Q: What does RPBE give for V_O near the a-Al2O3/a-InGaZn4O7 interface (5.2 Å into the amorphous Al2O3 from interface 1, total charge 0, reaction: the O vacancy + H2 → 2 H on its cations) (remark: one path at one site in one model; may include a change elsewhere in the stack; not checked against measurements)?
A: The energy of the final state relative to the neutral site alone and H2 in the gas is -0.10 eV.